Computed values

| Crystal | Symmetry | System | Functional | Remark | Result |
|---|---|---|---|---|---|
| Si2GeSn | No. 51 | - | GFN1-xTB (tight binding) | - | volume 24.8 Å³ per atom |
| NbPtSe2Te2 | No. 10 | - | PBE | doubtful | lattice constant a 6.585 angstrom |
| Lu2Se3 | R-3c | - | LDA | - | theoretical energy band gap 1.82 eV |
| Mo2SSe2Te | No. 8 | external pressure of 1 GPa | PBE+D3(BJ) | - | volume 19.8 Å³ per atom |
| GaAl3B4N8 | Pmm2 | - | PBE+D3(BJ) | - | electron band mass 0.63 m_0 |
| tungsten hafnium oxide WHfO4 | No. 65 | lattice fixed to that of WRuO4 | PBE | - | average nearest-neighbor distance 1.981 angstrom; ⟨d⟩ from the Hf site to its 6 NNs 2.030 angstrom |
| Ga6N5P | No. 156 | (0001) in-plane biaxial strain of +3% | PBEsol | - | lattice constant a 3.371 angstrom; c 16.05 angstrom; D_calc 5.457 g cm⁻³; average nearest-neighbor distance 1.986 angstrom; smallest first-neighbour distance of gallium 1.948 angstrom; distance from gallium to the furthest atom in its first coordination sphere 2.028 angstrom |
| Nb3Co3SnGeSi2 | No. 6 | - | PET-OMat-S (machine-learned potential) | without LO-TO splitting | highest optical phonon frequency at Γ 481 cm⁻¹ |
| bismuth telluride Bi2Te3 | - | 2D sheet, both in-plane lattice constants changed by -1% | MS2 | - | ionisation energy 5.38 eV |
| cobalt zinc oxide CoZnO2 | No. 187 | - | PBEsol | - | D_calc 5.845 g cm⁻³; average nearest-neighbor distance 1.942 angstrom; lattice constant a 3.364 angstrom; c 4.531 angstrom; ⟨d⟩ from the Co site to its 5 NNs 2.072 angstrom |
| strontium lead titanium oxide SrPbTi2O6 | No. 123 | P4/mmm ordered phase, 33% dissimilar pairs | PBE | - | volume 12.4 Å³ per atom |
| potassium iron titanium oxide KFeTi2O6 | No. 123 | - | optB88-vdW | - | electronic density of states near the Fermi level (within about 0.2 eV) 0.199 states/eV per atom; spin polarization near EF -91.36 %; largest local spin magnetic moment μ_spin 3.778 μB |